Computed values

When indium interstitial in amorphous TiN (initial guess: largest voids, structure relaxed, mean across sites) is calculated with DFT-r2SCAN (remark: not checked against measurements; a learned potential made the glass; the glass settled further at some sites), the formation energy in the In-rich limit (bulk In reference) is 1.67 eV.

When substitutional Be on the Ga site complexed with substitutional O on the As site (Be_Ga–O_As) in zincblende GaAs (charge -1, spin 1/2, about Cs symmetry, nucleus: Be with 1 O at 1.62 Å and 3 As at 2.32 to 2.47 Å, part of the defect, 3.75 Å from the atom with the most spin) is calculated with DFT-HSE06 (remark: this charge is never the stable one), the isotropic ⁹Be HFCC a_iso is 0.10 MHz, the ⁹Be dipolar HFC constant A_dip (A∥ = A_iso + 2A_dip) is -0.24 MHz, the beryllium-9 nuclear quadrupole coupling constant (NQCC) is -0.95 MHz, the electric field gradient asymmetry parameter is 0.48, the spin-up minus spin-down electron count in the atom's Voronoi cell is 0.010 electrons and the atomic p spin population ρ_p (PAW sphere) is 0.002 electrons.

We ran RPBE//rev-vdW-DF2 on the Langmuir–Hinshelwood step Si₂H₆* + F* → SiH₃SiH₂* + HF* on F-precovered (14.8 F per nm²), Si-terminated Mo₃Si(110) (slab area 1.35 × 10⁻¹⁴ cm² per cell) (remark: the layer has a lower arrangement that the search missed; the barrier may be too high, as the path starts above the reactants' lowest state; the surface itself rearranges; the layer rearranges into a higher form than its reference, and a lower one may exist; may include a further rebuilding of the surface; the clean surface was searched harder than the layer; it binds differently on the clean surface) and found that its transition-state energy relative to that on the clean surface, both referenced to the gas phase is 3.24 eV.

When a surface Al atom (bonded to 6 Ru and 3 Al, and to Ru of the adsorbate; 0.2 Å below the adsorbate-free surface's top heavy atom; one of 2 alike) beside intact adsorbed (benzene)(1,3-cyclohexadiene)ruthenium on bare RuAl(110) (coverage 1.00 per nm²) is calculated with RPBE ΔSCF on r2SCAN+rVV10 geometries (remark: its lab check passed, but had no case like this; partly dissociated, with a bond stretched by over 18%; at best metastable, as a reacted form is lower), the Al 2p3/2 binding energy shift relative to the substrate peak is -0.09 eV.

We ran DFT-r2SCAN on a Ga atom (bonded to 4 O; 2.10 Å from the defect) at an O vacancy (charge +2; the missing O was bonded to 1 Ga and 3 Zn; nearest metals Ga at 2.1 Å, Zn at 2.3 Å, Zn at 2.4 Å, Zn at 2.5 Å and Zn at 3.2 Å) in amorphous ternary oxide containing gallium and zinc in a mole ratio of 1 to 2 (remark: such values missed their lab check; a learned potential made the glass) and found that its gallium-71 quadrupolar coupling C_Q is 29.4 MHz and its quadrupolar asymmetry parameter η_Q is 0.84.

We ran DFT-PBEsol on Mg-doped polar orthorhombic Hf₀.₅Zr₀.₅O₂ (Pca2₁) with Mg on 6.25% of cation sites and charge-compensating vacancies on 3.12% of O sites (Hf₁₅Zr₁₅Mg₂O₆₂ SQS (one configuration), (111) film strained biaxially by 0%, collective polarization reversal, anions crossing the cation planes, Pbcm-mediated) (remark: the same calculation in r2SCAN+rVV10 missed its lab check; real films switch at far lower fields) and found that its theoretical intrinsic coercivity from the steepest slope of the polarization-reversal path, forward is 19.9 MV/cm and its homogeneous-switching coercive field from the path's steepest slope, backward is 16.1 MV/cm.

When [Sc(H₂PO₄)₂(H₂O)₄]⁺(aq) (octahedral, singlet, ligand bound by 2 phosphoryl O, protonated at phosphoryl O ×4; ligand, in any protonation state: phosphate) is calculated with B3LYP-D4/C-PCM with no outer waters, the harmonic wavenumber of the highest-frequency mode is 3838 cm-1.

When the breaking of the Al-N bond in a cluster model of AlN, Al(OH)₂(H₂O)-NH₂, on reaction with HBr in the aqueous phase (via initial addition of the incoming ligand to the metal, 1 M etchant as a preformed complex, 3 added explicit waters) is calculated with ωB97M-V/C-PCM//B3LYP-D4 (remark: this method missed its lab check; the change with temperature is unreliable; the metal has fewer neighbors than in many solids, so may react far more easily than its film; the metal may hold too few waters; ωB97M-V's barriers on metals are below measured ones), the common logarithm of the transition-state theory (TST) rate per bond per second with 1 molar pre-associated etchant at 80 °C is 4.8.

When B on Si's site next to B on Si's site in HfSiO4 (space group I41/amd) (charge -1, spin 1/2, about C1 symmetry, nucleus: Hf with 8 O at 2.08 to 2.37 Å, 2.32 Å from the atom with the most spin) is calculated with r2SCAN on HSE06 geometries (remark: this charge is never the stable one), the spin-up minus spin-down electron count in the atom's Voronoi cell is -0.012 electrons.

We ran rev-vdW-DF2 on Cl_ad on the (100) face of W (Cl at its most stable site, 1.2 atoms/nm²) and found that its vibrational wavenumber of Cl in the frozen host (lowest of its three modes) is 72 cm-1, its second lowest of the three Cl normal-mode frequencies in a rigid host is 139 cm-1 and its highest of the three Cl normal-mode frequencies in a rigid host is 265 cm-1.

When In diffusion along the Σ5 (310)[001] symmetric tilt grain boundary in fcc Rh is calculated with DFT-r2SCAN (remark: this method missed its lab check), the E_m(In_Rh–V_Rh) along [001] is 1.55 eV and the E_m(In_Rh–V_Rh) along [13̄0] is 1.51 eV.

We ran rev-vdW-DF2 on SiH3 adsorbed on Ir(211) precovered with 14.6 F per nm² (1.09 nm² cell) (remark: the layer has a lower arrangement that the search missed) and found that its shortest Si–Ir bond length between adsorbate and surface is 2.42 angstrom, its shortest H–Ir bond length between adsorbate and surface is 1.66 angstrom and its longest Si-H bond length in the adsorbate is 1.83 angstrom.

When gaseous Ir(O2CH) (name: (formato)iridium) is calculated with binary-encounter-Bethe (BEB) theory on G0W0 levels//ωB97X-D3(BJ) (remark: not checked against measurements; a ground state's spin is unsure), the total electron-impact ionization cross section at 70 eV is 13.0 Å², the total electron-impact ionization cross section at 100 eV is 12.8 Å², the total electron-impact ionization cross section at 200 eV is 10.5 Å², the total electron-impact ionization cross section at 500 eV is 6.38 Å² and the total electron-impact ionization cross section at 1000 eV is 3.92 Å².

We ran PBEsol on HSE06 geometries on substitutional C on the Si site complexed with substitutional Zr on the Si site (C_Si–Zr_Si) in alpha-quartz SiO₂ (space group P3₂21) (charge +1, spin 1/2, about C1 symmetry, nucleus: Si with 4 O at 1.60 to 1.63 Å, 3.4 Å from the atom with the most spin) (remark: the isotropic part lacks core polarization) and found that its isotropic HFCC of ²⁹Si is 1.91 MHz and its anisotropic ²⁹Si hyperfine constant b (A∥ = a + 2b) is -0.57 MHz.

We ran r2SCAN+rVV10 on the reaction O-HfCl3* + O → O-HfOCl2* + Cl (ligand's substitution by a radical; following O-H* + HfCl4 → O-HfCl3* + HCl; the grafted Hf is bonded to two O and one OH of the surface) on hydroxylated monoclinic HfO₂(1̄11), with 2.3 terminal OH and 2.3 bridging OH per nm² (simulation box cross-sectional area: 1.31 nm2) (remark: not checked against measurements) and found that its reaction energy with reactants and products at infinite separation is -0.49 eV.

When an O atom (in C2H3O2; bonded to C, and to Y of the surface) of reacted acetic acid (split into C2H3O2 (on Y) and H (on O)) on hydroxylated cubic bixbyite Y₂O₃(111) (3.1 bridging OH/nm²) (adsorbate coverage of 0.52 per nm²) is calculated with r2SCAN on r2SCAN+rVV10 geometries (remark: other products may be lower), the net Bader charge of the oxygen atom in the ground state is -1.28 e, the Bader charge of O with the core hole (hole charge included) is -0.73 e and the extra electrons in the adsorbate's Bader volumes with the core hole relative to the ground state (overestimate of charge transfer) is 0.15.

We ran DD-r2SCAN on Pt on Ti's site in rutile TiO2 (space group P42/mnm) (net spin 2 μB at charge +2 and 1 μB at charge +1) (remark: the spin is unsure; depends on the cell's size; such barriers missed their lab check, and real ones can be far lower) and found that its Marcus barrier height for electron trapping at the defect with charge +2 is 1.39 eV.

We ran PBEsol on HSE06 geometries on substitutional Ag on the Zn site complexed with a Zn monovacancy (Ag_Zn–V_Zn) in wurtzite ZnO (charge 0, spin 1/2, about Cs symmetry, nucleus: Zn with 4 O at 1.94 to 2.01 Å, 2.01 Å from the atom with the most spin) (remark: not a gapped ground state in this method) and found that its C_Q(⁶⁷Zn) is 12.8 MHz and its spin-up minus spin-down electron count in the atom's Voronoi cell is 0.011 electrons.

When one triplet O2 molecule in a-Al₂O₃ (at the limiting aperture of a single model cell, centered 1.27 Å from the closest atom of the undeformed glass, with a nearest contact of 2.14 Å from diffusant O to network O) is calculated with rev-vdW-DF2 on r2SCAN+rVV10 geometries (remark: not checked against measurements; a learned potential made the glass; bonds of the glass change; the search can miss sites where the gas takes an electron or reacts; for the intact gas, which may also react with the glass; the gas only turns or shifts at the saddle; the gas is partly an ion, which semilocal DFT favours; the barrier is only a lower bound for its path; a lower path may be missing), the E_TS − E_gas for permeation (TS: highest point of the easiest path through the glass, gas: free-gas reference state) is 4.70 eV and the diffusion energy barrier ΔE_diff (top of the easiest pathway through the glass, with the lowest-energy site as zero) is 4.13 eV.

We ran DFT-r2SCAN on K diffusion via vacancies in orthorhombic TiSi (space group Pnma) (Si-site substitution plus Si vacancy, b < c < a cell convention) and found that its Bader charge on K at the saddle point is 0.40 e, its K magnetic moment at the saddle point is 0 μB, its defect relaxation volume in the saddle-point configuration is 11.5 Å^3, its closest K-Ti contact in the saddle-point configuration is 2.36 angstrom and its closest K-Si contact in the saddle-point configuration is 2.91 angstrom.

We ran DFT-r2SCAN on S at a vacancy trap on the Al sublattice of cubic AlSc (space group Pm3̄m) (S with 1 Al and 4 Sc neighbors) and found that its minimum S-Al distance is 2.34 angstrom, its minimum S-Sc distance is 2.46 angstrom and its distance from S to the nearest ideal Al lattice site (vacant) is 1.15 angstrom.

We ran DFT-HSE06 on substitutional Ru on the Zr site (Ru_Zr) in monoclinic ZrO₂ (charge 0, spin 1, about C1 symmetry, nucleus: O with 1 Ru at 1.89 Å and 2 Zr at 2.11 to 2.21 Å, 1.89 Å from the atom with the most spin) and found that its ¹⁷O A_iso is -6.26 MHz, its electron–nuclear dipolar coupling constant T for ¹⁷O (A∥ = A_iso + 2T) is 7.54 MHz, its quadrupolar coupling constant χ of oxygen-17 is -4.00 MHz, its electric field gradient asymmetry parameter is 0.28, its spin-up minus spin-down electron count in the atom's Voronoi cell is 0.167 electrons and its spin-up minus spin-down s occupation in the atom's PAW sphere is 0.002 electrons.

When an N atom (bonded to O and Co, and to 2 Ru of the surface) of intact adsorbed Co(CO)3(NO) on bare Ru(0001) (coverage 0.99 per nm²) is calculated with PBEsol ΔSCF on r2SCAN+rVV10 geometries (remark: not checked against measurements; partly dissociated, with a bond stretched by over 18%), the N 1s BE shift (adsorbate-free surface WF added, ref. N bound to O and Co in Co(CO)₃(NO) gas) is -4.21 eV.

When O on C's site next to interstitial H in 4H-SiC (space group P63mc) (4H polytype, charge -1, on the C site with 4 Si at 1.89 Å) is calculated with DFT-r2SCAN (remark: such values missed their lab check), the C 1s E_B(defective) − E_B(pristine) in the initial-state picture for an atom 2.3 Å from the defect centre is -0.62 eV, the initial-state C 1s core-level binding-energy shift relative to the perfect crystal (single atom 2.6 Å from the defect center, lower value of the 2 inequivalent sites at that distance) is -0.48 eV, the initial-state ΔE_B(C 1s) w.r.t. perfect crystal (one atom at r = 2.6 Å from defect center, higher-valued of 2 site types at this r) is -0.31 eV, the C 1s E_B(defective) − E_B(pristine) in the initial-state picture for an atom 2.9 Å from the defect centre is -0.58 eV, the C 1s E_B(defective) − E_B(pristine) in the initial-state picture for an atom 3.0 Å from the defect centre is -0.65 eV and the C 1s E_B(defective) − E_B(pristine) in the initial-state picture for an atom 3.1 Å from the defect centre is -0.47 eV.

We ran DFT-r2SCAN on an added carbon atom in amorphous Ru₇₀Ta₃₀ (in one cell, at the highest saddle of the easiest endless path, with nearby atoms Ru 1.97, Ru 2.05, Ru 2.08, Ta 2.13, Ru 2.15, Ru 2.36 Å away) (remark: a learned potential made the glass) and found that its AIM charge of C is -0.99 e, its estimated partial volume per C atom is 6.7 Å^3 and its largest displacement of any host atom (here Ta) is 0.34 angstrom.

We ran DFT-r2SCAN on an O atom (bonded to 2 In and 1 Zn at 1.91 to 2.07 Å) in amorphous mixed oxide of indium, gallium and zinc in the atomic proportions 1:2:1 (non-defective cell, melt-quench realization 6) (remark: such values missed their lab check; a learned potential made the glass) and found that its ¹⁷O quadrupole coupling constant (C_Q) is 4.13 MHz and its quadrupolar asymmetry parameter η_Q is 0.50.

When an O atom (bonded to 4 In at 2.05 to 2.57 Å) in amorphous In2O3 (defect-free, quenched sample 6) is calculated with DFT-r2SCAN (remark: such values missed their lab check; a learned potential made the glass), the ¹⁷O quadrupole coupling constant (C_Q) is 3.07 MHz and the quadrupolar asymmetry parameter η_Q is 0.83.

We ran DFT-HSE06 on an O atom (bonded to 2 Si at 1.59 to 1.70 Å with an angle of 134°; 1.8 Å from the defect's centre; 2.1 Å into the amorphous SiO2 from the interface at the C face (000-1) of 4H-SiC) at an O vacancy (charge +2; 1.5 Å into the amorphous SiO2 from the interface at the C face (000-1) of 4H-SiC) in a stack of nitrided SiO₂ on the (0001) and (000-1) faces of 4H-SiC (remark: one small model of the interface) and found that its ground-state IAO charge of O is -0.87 e.

We ran RPBE-D3//r2SCAN+rVV10 on Ta(NMe2)5 adsorbed on fluorinated rutile SnO2(110), with 4.7 terminal F and 4.7 bridging F per nm² (adsorbed without dissociation, 0.78/nm²) (remark: not checked against measurements; its spin isn't that in which it was relaxed; the gap nearly closes, so it's sensitive to the cell and method; depends on the slab's thickness) and found that its energy of adsorption, negative when adsorption is favorable is -2.28 eV.

We ran DFT-r2SCAN on an O atom (neighbours Ga at 1.84 Å (which has 4 O), Ga at 1.85 Å (5 O), Ga at 2.02 Å (4 O); 2.54 Å from the defect) at an O vacancy holding two H (charge 0; as two H on metals; the missing O was bonded to 2 Ga and 1 Zn; nearest metals Ga at 1.7 Å, Ga at 1.9 Å, Zn at 2.0 Å, Ga at 3.0 Å and Ga at 3.2 Å) in amorphous ternary oxide containing gallium and zinc in a mole ratio of 5 to 1 (remark: not checked against measurements; a learned potential made the glass; with the core hole its sign may differ) and found that its initial-state O 1s core-level shift (CLS) from the mean O binding energy in the defect-free film is -0.23 eV and its initial-state O 1s core-level binding energy shift relative to the same atom in the defect-free structure is -0.54 eV.

We ran HSE06 on r2SCAN geometries on an O atom (bonded to 2 In and 2 Zn; 2.76 Å from the defect) at interstitial H (charge -1; as a hydroxyl; nearest metals Zn at 2.4 Å, Zn at 2.4 Å, Zn at 2.6 Å, Zn at 2.8 Å and In at 2.9 Å) in amorphous ternary oxide containing indium and zinc in a mole ratio of 1 to 5 (remark: such values missed their lab check; a learned potential made the glass; it may ionize in a larger cell; metals trap two of the electrons, and in HSE06 such forms are almost never as stable as charge +1) and found that its ¹⁷O quadrupole coupling constant (C_Q) is -1.54 MHz.

When substitutional Cd on the Ga site complexed with substitutional Sn on the Ga site (Cd_Ga–Sn_Ga) in wurtzite GaN (space group P6₃mc) (charge +1, spin 1/2, about Cs symmetry, nucleus: N with 3 Ga at 1.90 to 1.92 Å and 1 Cd at 2.13 Å, 3.57 Å from the atom with the most spin, mean of 2 alike) is calculated with DFT-HSE06, the a_iso(¹⁴N) is 1.80 MHz, the ¹⁴N anisotropic hyperfine constant b (A∥ = a + 2b) is 3.07 MHz, the C_Q(¹⁴N) is 0.68 MHz, the electric field gradient asymmetry parameter is 0.83, the spin-up minus spin-down electron count in the atom's Voronoi cell is 0.057 electrons and the spin-up minus spin-down s occupation in the atom's PAW sphere is 0.001 electrons.